Calculated properties

r2SCAN meta-GGA predicts that Ba2SrBi2 [Cmc21] has a n<sub>a</sub> of 2.951, a refractive index for light polarized along the b axis of 2.921 and a n (E ∥ c) of 2.941.
As measured, MoO3 (Pnma) has a refractive index of 2.3. r2SCAN meta-GGA gives MoO3 [Pc] a refractive index with the optical electric field at polar angle 73° from the z-axis and azimuthal angle 0° from the x-axis of 1.949, a refractive index with the optical electric field at polar angle 17° from the z-axis and azimuthal angle 180° from the x-axis of 2.499 and a refractive index for light polarized along the b axis of 2.554.
r²SCAN and r²SCAN+rVV10 gives In<sub>2</sub>Zn<sub>3</sub>Se<sub>6</sub> [R3, rhombohedral] a n (E ⊥ c) of 2.588 and a n (E ∥ c) of 2.590.
r2SCAN meta-GGA gives lead antimonate (Pb<sub>2</sub>Sb<sub>2</sub>O<sub>7</sub>) [Ima2, orthorhombic] a n<sub>a</sub> of 2.217, a refractive index for light polarized along the b axis of 2.244 and a n (E ∥ c) of 2.227.
r²SCAN and r²SCAN+rVV10 predicts that Cd2ZnTe3 [Cc] has a refractive index with the optical electric field at polar angle 28° from the z-axis and azimuthal angle 180° from the x-axis of 2.756, a refractive index with the optical electric field at polar angle 62° from the z-axis and azimuthal angle 0° from the x-axis of 2.769 and a refractive index for light polarized along the b axis of 2.770.
r²SCAN and r²SCAN+rVV10 gives HgMgSe<sub>2</sub> [Pmn2<sub>1</sub>, orthorhombic] a n<sub>a</sub> of 2.660, a refractive index for light polarized along the b axis of 2.539 and a n (E ∥ c) of 2.559.
r2SCAN meta-GGA predicts that AsPO<sub>5</sub> [P2<sub>1</sub>2<sub>1</sub>2<sub>1</sub>, orthorhombic] has a n<sub>a</sub> of 1.790, a refractive index for light polarized along the b axis of 1.733 and a n (E ∥ c) of 1.743.
r2SCAN meta-GGA predicts that chalcopyrite SnBeAs<sub>2</sub> has a n (E ⊥ c) of 3.425 and a n (E ∥ c) of 3.310.
r2SCAN meta-GGA predicts that SnGe3Se4 [Pm] has a refractive index with the optical electric field at polar angle 53° from the z-axis and azimuthal angle 180° from the x-axis of 3.573, a refractive index with the optical electric field at polar angle 37° from the z-axis and azimuthal angle 0° from the x-axis of 3.670 and a refractive index for light polarized along the b axis of 3.788.
r²SCAN and r²SCAN+rVV10 predicts that Al2BiSb [I-42d] has a n (E ⊥ c) of 3.465 and a n (E ∥ c) of 3.465.
r²SCAN and r²SCAN+rVV10 gives SnAg<sub>2</sub>SrSeS<sub>3</sub> [P1, triclinic] a refractive index with the optical electric field at polar angle 88° from the z-axis and azimuthal angle −131° from the x-axis of 2.401, a refractive index with the optical electric field at polar angle 55° from the z-axis and azimuthal angle 137° from the x-axis of 2.635 and a refractive index with the optical electric field at polar angle 36° from the z-axis and azimuthal angle −38° from the x-axis of 2.721.
r2SCAN meta-GGA gives AuSiAs [C2] a refractive index with the optical electric field at polar angle 55° from the z-axis and azimuthal angle 0° from the x-axis of 3.544, a refractive index for light polarized along the b axis of 4.727 and a refractive index with the optical electric field at polar angle 35° from the z-axis and azimuthal angle 180° from the x-axis of 4.743.